| compound | case | method | remark | result |
|---|---|---|---|---|
| amorphous indium zinc oxide with an atomic In:Zn ratio of 2:1 | Zn atom (bonded to 4 O at 1.90 to 2.10 Å), defect-free, quenched sample 2 | r2SCAN with semicore states | such values missed their lab check; a learned potential made the glass | quadrupole coupling C_Q of ⁶⁷Zn 19.7 MHz |
| amorphous gallium zinc oxide with an atomic Ga:Zn ratio of 1:2 | Zn atom (bonded to 4 O; 3.97 Å from the defect) at an O vacancy (charge 0; the missing O was bonded to 2 Ga and 1 Zn; nearest metals Ga at 1.5 Å, Ga at 1.6 Å, Zn at 2.0 Å, Zn at 2.7 Å and Zn at 3.6 Å) | r2SCAN meta-GGA | such values missed their lab check; a learned potential made the glass | quadrupole coupling C_Q of ⁶⁷Zn 23.3 MHz; field-gradient asymmetry η 0.75 |
| amorphous InGaZnO4 (cooled at 270 K/ps) | Zn atom (bonded to 4 O; 3.91 Å from the defect) at an O vacancy (charge +2; the missing O was bonded to 1 In and 2 Ga; nearest metals Ga at 1.6 Å, Ga at 2.1 Å, In at 2.3 Å, In at 3.3 Å and Zn at 3.6 Å) | LAK on r2SCAN geometries | such values missed their lab check; a learned potential made the glass; includes a lasting rearrangement of the glass; the sign means little, as η is near 1 | quadrupole coupling C_Q of ⁶⁷Zn 33.2 MHz |
| amorphous InGaZnO_x (In/Ga/Zn molar ratio 2/1/1) | Zn atom (neighbours O at 1.95, 2.03 and 2.05 Å; H at 1.65 Å; nearest metal Zn at 2.97 Å; 1.65 Å from the defect) at an O vacancy holding one H (charge +1; as H on metal; the missing O was bonded to 1 In, 1 Ga and 1 Zn; nearest metals Zn at 1.7 Å, In at 2.1 Å, Ga at 2.5 Å, Ga at 3.0 Å and Zn at 3.6 Å) | HSE06 on r2SCAN geometries | such values missed their lab check; a learned potential made the glass; includes a lasting rearrangement of the glass | quadrupole coupling C_Q of ⁶⁷Zn 20.3 MHz; field-gradient asymmetry η 0.25 |